Simulation summary

Calculations on a 4-atom Ni cluster on bare β-Mo2N(001) (lowest flat-lying form) with DFT (PBEsol) yield a r_min(Ni-Ni) within the cluster of 2.42 Å, a shortest distance to a surface N atom of 1.87 Å, an overall charge state of the cluster from Bader charge analysis of -0.62 e, a Hirshfeld-partitioned net spin moment on the supported cluster of 0.0 μB and a cluster adhesion energy referenced to the unrelaxed gas-phase cluster in its supported shape (positive means bound) of 11.23 eV. With r2SCAN+rVV10, we obtain for Ni_6 cluster on monolayer MoS2 (energetically preferred 3D or upright adsorption geometry) a r_min(Ni-Ni) within the cluster of 2.31 Å, a shortest distance to a surface S atom of 2.07 Å, an overall charge state of the cluster from Bader charge analysis of 1.61 e, a Hirshfeld-partitioned net spin moment on the supported cluster of 0.3 μB and a cluster adhesion energy referenced to the unrelaxed gas-phase cluster in its supported shape (positive means bound) of 10.74 eV. Calculations on Ni_6 cluster on monolayer MoSe2 (lowest-energy flat-lying configuration) with r2SCAN+rVV10 (remark: the flat form isn't level) yield a r_min(Ni-Ni) within the cluster of 2.27 Å, a shortest distance to a surface Se atom of 2.19 Å, an overall charge state of the cluster from Bader charge analysis of 0.87 e, a Hirshfeld-partitioned net spin moment on the supported cluster of 2.0 μB and a cluster adhesion energy referenced to the unrelaxed gas-phase cluster in its supported shape (positive means bound) of 6.66 eV. With r2SCAN+rVV10, we obtain for Ni_6 cluster on monolayer WSe2 (lowest-energy flat-lying configuration) (remark: the flat form isn't level) a r_min(Ni-Ni) within the cluster of 2.24 Å, a shortest distance to a surface Se atom of 2.20 Å, an overall charge state of the cluster from Bader charge analysis of 0.65 e, a Hirshfeld-partitioned net spin moment on the supported cluster of 2.0 μB and a cluster adhesion energy referenced to the unrelaxed gas-phase cluster in its supported shape (positive means bound) of 4.47 eV. With r2SCAN+rVV10, we obtain for a 4-atom Ni cluster on bare β-Si3N4(0001) (lowest heaped or upright form) (remark: an atom lies within the surface; the surface is metastable, as it has a lower form) a r_min(Ni-Ni) within the cluster of 2.32 Å, a shortest distance to a surface N atom of 1.89 Å, an overall charge state of the cluster from Bader charge analysis of 1.27 e, a Hirshfeld-partitioned net spin moment on the supported cluster of 5.1 μB and a cluster adhesion energy referenced to the unrelaxed gas-phase cluster in its supported shape (positive means bound) of 10.79 eV. Calculations on Ni_5 cluster on low-cristobalite SiO2(101) with 4.9 single silanol groups per square nanometre (lowest-energy flat-lying configuration) with r2SCAN+rVV10 (remark: may include a change of the surface itself) yield a r_min(Ni-Ni) within the cluster of 2.22 Å, a shortest distance to a surface O atom of 2.02 Å, an overall charge state of the cluster from Bader charge analysis of 0.07 e, a Hirshfeld-partitioned net spin moment on the supported cluster of 5.9 μB and a cluster adhesion energy referenced to the unrelaxed gas-phase cluster in its supported shape (positive means bound) of 1.79 eV. With r2SCAN+rVV10, we obtain for a 5-atom Ni cluster on hydroxylated α-Al2O3(0001), with 15.3 bridging OH per nm² (lowest flat-lying form) (remark: may include a change of the surface itself; the flat form isn't level) a r_min(Ni-Ni) within the cluster of 2.22 Å, a shortest distance to a surface O atom of 2.12 Å, an overall charge state of the cluster from Bader charge analysis of 0.07 e, a Hirshfeld-partitioned net spin moment on the supported cluster of 5.7 μB and a cluster adhesion energy referenced to the unrelaxed gas-phase cluster in its supported shape (positive means bound) of 1.63 eV. With r2SCAN+rVV10, we obtain for a 6-atom Ni cluster on Cu(111) (lowest flat-lying form) a r_min(Ni-Ni) within the cluster of 2.37 Å, a shortest distance to a surface Cu atom of 2.37 Å, an overall charge state of the cluster from Bader charge analysis of -0.01 e, a Hirshfeld-partitioned net spin moment on the supported cluster of 4.8 μB and a cluster adhesion energy referenced to the unrelaxed gas-phase cluster in its supported shape (positive means bound) of 10.43 eV. Calculations on a 3-atom Ni cluster on Si(111), with one CH3 on each top Si atom (lowest flat-lying form) with r2SCAN+rVV10 (remark: an atom lies within the surface; the flat form isn't level) yield a r_min(Ni-Ni) within the cluster of 2.63 Å, a shortest distance to a surface Si atom of 2.24 Å, a Hirshfeld-partitioned net spin moment on the supported cluster of 0.0 μB and a cluster adhesion energy referenced to the unrelaxed gas-phase cluster in its supported shape (positive means bound) of 9.62 eV. Calculations on Ni_3 cluster on monolayer WS2 (energetically preferred 3D or upright adsorption geometry) with r2SCAN+rVV10 yield a r_min(Ni-Ni) within the cluster of 2.34 Å, a shortest distance to a surface S atom of 2.08 Å, an overall charge state of the cluster from Bader charge analysis of 0.62 e, a Hirshfeld-partitioned net spin moment on the supported cluster of 2.0 μB and a cluster adhesion energy referenced to the unrelaxed gas-phase cluster in its supported shape (positive means bound) of 4.46 eV.